DFT results

Calculations on the abstraction reaction SiHCl₃ + O → SiCl₃ + OH in the gas phase with ωB97M-V//ωB97X-D3(BJ) yield a Eckart tunneling factor at the highest transition state (100 °C) of 1.4, a Eckart tunneling factor at the highest transition state (200 °C) of 1.2, a Eckart tunneling factor at the highest transition state (300 °C) of 1.2 and a Eckart tunneling factor at the highest transition state (400 °C) of 1.1. Calculations on the reaction O-H* + Hf(MeCp)2Me(OMe) → O-Hf(MeCp)2Me* + MeOH (first ligand exchange) on hydroxylated m-HfO₂(1̄11), OH_t = 2.3 nm⁻² and OH_br = 2.3 nm⁻² (t = terminal, br = bridging) (surface supercell of 1.31 nm²) with RPBE//r2SCAN+rVV10 (remark: r2SCAN+rVV10 missed its lab check on barriers; a lower path may exist) yield an activation barrier (from the adsorbed state) of -0.33 eV, a transition-state energy (relative to the separated reactants) of 1.13 eV, a reverse barrier (from an intermediate) of -0.20 eV and an overall barrier (largest rise from any state to a later one, desorption included) of 1.80 eV. With r2SCAN on HSE06 geometries, we obtain for C in an interstitial position in GaAs (charge +1, spin 1/2, about C2v symmetry, nucleus: As with 4 Ga at 2.36 to 2.48 Å, 3.53 Å from the atom with the most spin, mean of 2 alike) a quadrupole coupling eQVzz/h of ⁷⁵As of 40.8 MHz and a net spin on the atom (in its Voronoi cell) of 0.025 electrons. Calculations on N atoms randomly occupying interstitial sites in hexagonal Co (space group P6₃/mmc, no. 194) (3.1 for every 100 sites of the host lattice, starting from ferromagnetic order) with PBEsol yield a root-mean-square displacement of the atoms from their lattice sites of 0.05 Å, a largest principal strain against the perfect crystal at equal volume (in any cell, uncertain by up to 2 points) of 0.1 % and a mean number of Co neighbors of an interstitial of 6. With ωB97M-V//ωB97X-D3(BJ), we obtain for the electron-attachment-induced fragmentation of vapor-phase RuH₂F into RuHF⁻ and neutral H (remark: not checked against measurements; a species has a lower, rearranged form) a thermochemical threshold energy at 0 K of 0.48 eV. Calculations on gaseous Mo(CO)3(PMe3)⁺ (doublet, cation of: tricarbonyl(trimethylphosphine)molybdenum) with ωB97X-D3(BJ) yield a shortest Mo-C distance (center to ligand) of 1.985 Å, a longest Mo-C distance (center to ligand) of 2.059 Å, a Mo-P distance of 2.389 Å, a smallest C-Mo-C angle of 90 degrees, a largest C-Mo-C angle of 179 degrees and a smallest C-Mo-P angle of 85 degrees. With HSE06 on r2SCAN geometries, we obtain for an H atom (of a hydroxyl; nearest O at 1.003 and 1.59 Å; its O has Ga at 1.84 Å (which has 4 O), Ga at 2.10 Å (5 O)) at interstitial H (charge -1; as a hydroxyl; nearest metals Ga at 2.5 Å, Ga at 2.5 Å, Ga at 2.8 Å, Ga at 3.0 Å and Ga at 3.0 Å) in amorphous Ga2O3 (remark: such values missed their lab check, which had only other elements; a learned potential made the glass; metals trap two of the electrons, and in HSE06 such forms are almost never as stable as charge +1; includes a lasting rearrangement of the glass) a quadrupole coupling C_Q of ²H of 0.187 MHz and a field-gradient asymmetry η of 0.10. With PBEsol + Landauer transport, we obtain for Ti at the Σ11 (332)[1-10] symmetric tilt grain boundary in bcc Mo (substituting for Mo, 4.3 solute atoms per nm²) (remark: the same calculation in r2SCAN missed its lab check on pure metals' clean boundaries; the solute hardly binds there; the solute's site lies off the boundary plane; may not be converged) a specific resistance added to the clean boundary's of -0.031 fΩ m², a specific resistance of 0.855 fΩ m², a mean electron reflection probability of 51.6 % and a Landauer conductance per area of 0.6033 ×10¹⁵ S/m². Calculations on the decomposition of surface-bound CH₃CH to surface-bound CH₂CH and hydrogen adatom on Ni(111) with r2SCAN+rVV10//rev-vdW-DF2 (remark: not checked against measurements) yield a reaction energy (each species adsorbed separately) of -0.13 eV. With RPBE on rev-vdW-DF2 geometries, we obtain for one In atom on free-standing monolayer 1H-TaS2 with O in place of one S of the upper face (remark: the same calculation in r2SCAN+rVV10 missed its lab check) a binding energy (at its deepest site, against the free atom, positive if bound) of 2.59 eV, an energy relative to the free atom (at the transition state for passing through) of 2.32 eV, an energy relative to an adatom on the pristine sheet (at its deepest site) of -0.01 eV and an energy relative to an adatom on the pristine sheet (at the transition state for passing through) of 4.90 eV. With HSE06-D3(BJ)//r2SCAN+rVV10, we obtain for the reaction AcOH → OAc* + H* (by O-H scission, opening one of the surface's Si-O bonds; AcOH = acetic acid) on a-SiO₂ (4.1 OH/nm²) (supercell area of 1.45 nm²) (remark: not checked against measurements; one patch of a glass that a learned potential made; the slab has a lower form) a reaction energy (from the separated reactants to the adsorbed products) of -0.85 eV. With r2SCAN+rVV10, we obtain for the reaction PH3(g) → PH2* + H* (dissociative adsorption; PH2 goes to the Si rest atom and H to the Si adatom) at an adatom and the nearest rest atom (bare Si and bare Si) on clean Si(111)-2×2 with adatoms (1.54 nm² cell) a zero-point correction to the transition-state energy (relative to the separated reactants) of 0.05 eV and a zero-point correction to the reaction energy (from the separated reactants to the product) of 0.06 eV. With r2SCAN+rVV10, we obtain for a Hf atom (in C6H18HfN3; bonded to 3 N, and to 2 O of the surface) of the adsorbed product of the step O-H* + Hf(NMe2)4 → O-Hf(NMe2)3* + HNMe2 on a-InGaZnO₄ (6.9 OH/nm²) (θ = 0.86 nm⁻²) (remark: one small patch, and a learned potential made the glass; the surface is metastable, as it has a lower form; the product may have lower forms) a shortest bond length Hf-N of 2.05 Å, a longest bond length Hf-N of 2.28 Å, a shortest bond length Hf-O (to the surface) of 1.91 Å, a longest bond length Hf-O (to the surface) of 2.21 Å and a height above the adsorbate-free surface's top heavy atom of 0.6 Å. Calculations on wurtzite Al₀.₆₇Sc₀.₃₃N in which Si replaces 2.08% of the cations and C replaces 2.08% of the anions (zero stress, one Al₃₁Sc₁₆SiCN₄₇ special quasirandom structure (SQS)) with r2SCAN+rVV10 yield a volume per cation site of 22.99 Å³, a c/a ratio of 1.527 and a mean internal parameter u of 0.3962. With HSE06 on r2SCAN geometries, we obtain for Y-substituted InGaZnO₄ (R3m, 25% of the Zn sublattice, 3.1×10²¹ cm⁻³) (Ga/Zn layer-ordered crystal, periodic neutral dopants, pristine r2SCAN cell, no SOC) (remark: this method missed its lab check) an optical effective mass of the electrons of 0.613 m_e and a unscreened plasma energy of 2.63 eV. With r2SCAN-D4//ωB97X-D3(BJ), we obtain for the RuCl₂(CO)₃···Si₂H₆ precursor complex on the gas-phase silylation pathway to Ru(SiH₃)Cl(CO)₃ + SiH₃Cl (singlet state) (remark: not checked against measurements) an enthalpy at 298 K relative to the separated reactants of -57.8 kJ/mol. With r2SCAN+rVV10, we obtain for a ferroelectric o-phase (Pca21) Hf₀.₅Zr₀.₅O₂ (001) layer between two grounded Mo (110) contacts (8 cation planes thick, ordered alloy, bcc Mo strained to fit the film, abrupt single-domain model, polarization counted from cubic fluorite, with 1 O removed for each outermost cation at its top interface, polarized toward the top interface) (remark: not checked against measurements) a shift of the top interface's electron barrier from the stoichiometric interface's of -0.98 eV. Calculations on an In atom (bonded to 5 O; to 6 O without the defect; 2.83 Å from the defect) at interstitial H (charge -1; as H on metal; nearest metals In at 1.9 Å, In at 1.9 Å, In at 2.8 Å, Zn at 3.0 Å and Zn at 3.2 Å) in amorphous indium gallium zinc oxide with an atomic ratio of In:Ga:Zn = 5:1:6 with HSE06 on r2SCAN geometries (remark: such values missed their lab check, which had only other elements; a learned potential made the glass; usually not the lowest form at this charge) yield a quadrupole coupling C_Q of ¹¹⁵In of 255 MHz. Calculations on Ni(iPr-amd)2 adsorbed on Ni/Si-terminated NiSi(111) (iPr-amd: N,N'-diisopropylacetamidinate) with optB88-vdW//rev-vdW-DF2 (remark: the same calculation in rev-vdW-DF2 missed its lab check on binding energies) yield a harmonic free energy of adsorption at 10 Pa (200 °C) of -2.05 eV, a harmonic free energy of adsorption at 10 Pa (300 °C) of -1.69 eV and a harmonic free energy of adsorption at 10 Pa (400 °C) of -1.33 eV. With PBE0-D3(BJ)//ωB97X-D3(BJ), we obtain for the gas-phase ion-pair formation e⁻ + Si(vinyl) → Si⁻ + C2H3⁺ + e⁻ (remark: not checked against measurements) a thermochemical threshold energy at 0 K of 10.72 eV. With rev-vdW-DF2, we obtain for substitutional Sb at the Ti site 4.0 Å below the Al-terminated Al₃Ti(110) surface (Sb displaced from the lattice site after relaxation) a height of Sb above the clean surface's top atoms of -2.86 Å, a displacement of Sb from the lattice site of 1.16 Å, a distance from Sb to the nearest Al of 2.78 Å, a distance from Sb to the nearest Ti of 3.11 Å, a Bader charge of Sb of -1.32 e and a largest displacement of a host atom of 1.02 Å. With ωB97X-D3(BJ), we obtain for gaseous GeF3(OH)⁻ (doublet, anion of: trifluoro(hydroxy)germane) a highest Hirshfeld spin population on one F atom of 0.14 and a Hirshfeld spin population on the hydroxo ligand of 0.05. With DLPNO-CCSD(T)/CBS//B3LYP-D4 plus ωB97M-V/SMD solvation, we obtain for the cleavage of the Si–Si bond in the Si cluster model SiH₂(SiH₃)-SiH₃ by HF in water (1 M etchant, +3 explicit H2O, direct reaction, no adduct formed) (remark: this method missed its lab check) a Gibbs energy barrier at 25 °C (largest rise from the reactants or any minimum reached first) of 117.9 kJ/mol and a log10 of the Eyring rate per bond in s⁻¹ (25 °C, 1 mol/L of etchant) of -7.9. With ωB97M-V//ωB97X-D3(BJ), we obtain for gaseous Ga(EtCp)Me2 (name: (ethylcyclopentadienyl)dimethylgallium) a Ga 4p share of the extra electron's orbital in the relaxed anion of 48 %, a Ga 4s share of the extra electron's orbital in the relaxed anion of 17 %, a C 2p share of the extra electron's orbital in the relaxed anion of 17 %, a H 1s share of the extra electron's orbital in the relaxed anion of 6 %, a share of the extra electron's orbital in the relaxed anion that lies outside the free atoms' occupied shells of 8 % and a root-mean-square radius of the extra electron's orbital in the relaxed anion of 2.4 Å. Calculations on a Si dangling bond (backed by two Si and one O) (charge +1; 0.9 Å into the Si from the Si/SiO2 interface at the channel's lower face; nearest its centre are Si at 0.0 Å, O at 1.6 Å and Si at 2.3 Å) in a stack of (001) silicon with Al₂O₃ over an interlayer of SiO₂ with PBEsol on HSE06 geometries (remark: atoms' shifts narrowly missed their lab check; one small model of the interface) yield an initial-state Si 2p binding-energy shift caused by the defect (one atom 0.0 Å from the defect's centre) of 1.56 eV, an initial-state O 1s binding-energy shift caused by the defect (one atom 1.6 Å from the defect's centre) of 1.06 eV, an initial-state Si 2p binding-energy shift caused by the defect (one atom 2.3 Å from the defect's centre, the lower in value of 2 sorts there) of 0.59 eV, an initial-state Si 2p binding-energy shift caused by the defect (one atom 2.3 Å from the defect's centre, the higher in value of 2 sorts there) of 0.80 eV, an initial-state Si 2p binding-energy shift caused by the defect (one atom 3.1 Å from the defect's centre) of 0.54 eV and an initial-state Si 2p binding-energy shift caused by the defect (one atom 3.3 Å from the defect's centre, the lower in value of 2 sorts there) of 0.42 eV. Calculations on a free-standing [100] NW (diameter 1.52 nm) of cubic Ta (space group Im3̄m, no. 229) (33 atoms/cell, 300 K, I ∥ wire axis) with RPBE on rescaled r2SCAN geometries (remark: not checked against measurements; a slightly lower magnetic state may exist) yield a ballistic conductance of 27.3 G₀, a ballistic conductance per cross-sectional area of 1.15 ×10¹⁵ S/m², a ratio to the bulk's ballistic conductance per area of 0.659 and a ratio to the bulk's conductivity (at the same constant relaxation time) of 0.426. Calculations on S substituting for W at the coincidence interface of tetragonal WSi2(110) with Si-terminated 3C-SiC(111) (one solute atom per 0.71 nm², matched at 4:9 surface cells, rotated by 0.2°, SiC strained by -1.7% and -2.5%) with r2SCAN (remark: not checked against measurements; an idealized interface, with no sites tried inside the SiC; the solute relaxes over 1 Å off that site) yield a segregation energy from a substitutional site in bulk WSi2 (negative if bound) (most stable site) of -4.05 eV. Calculations on the abstraction reaction SiH₃I + H → SiH₃ + HI in the gas phase with PBE0-D3(BJ)//ωB97X-D3(BJ) (remark: the same calculation in ωB97M-V missed its lab check on activation energies; the saddle lies below the separated products) yield an activation enthalpy at 298 K (from separated reactants, doublet path) of 10.6 kJ/mol. With ωB97X-D3(BJ), we obtain for gaseous HfHCl2⁻ (singlet, anion of: dichlorohydridohafnium) a Hirshfeld charge on the Hf atom of -0.07 e, a Hirshfeld charge on the H atom of -0.24 e and a Hirshfeld charge on each Cl atom of -0.34 e. With optB88-vdW//r2SCAN+rVV10, we obtain for the reaction [C4H10N]* + MoCl5 → Cl* + [C4H10N]MoCl4 at a full inhibitor layer of butylamine (bound by BuNH2 → C4H10N* + ½ H2; 5.6 per nm²) on bare TiN(100) (1.78 nm² cell) (remark: not checked against measurements; in the adsorbed product the ligand only bridges to the surface) a reaction energy (from the separated reactants to the adsorbed products) of -1.55 eV. Calculations on Sn replacing one Ni atom at a depth of 4.4 Å in Ni-terminated δ-Ni₂Si(100) (indexed with b < a < c) with rev-vdW-DF2 yield a height of Sn above the clean surface's top atoms of -4.23 Å, a displacement of Sn from the lattice site of 0.19 Å, a distance from Sn to the nearest Ni of 2.55 Å, a distance from Sn to the nearest Si of 2.63 Å, a Bader charge of Sn of 0.53 e and a largest displacement of a host atom of 0.55 Å. With ωB97M-V without VV10//ωB97X-D3(BJ), we obtain for gaseous SnMe(NH2)2 (name: diamido(methyl)tin) a dipole moment of 1.57 D.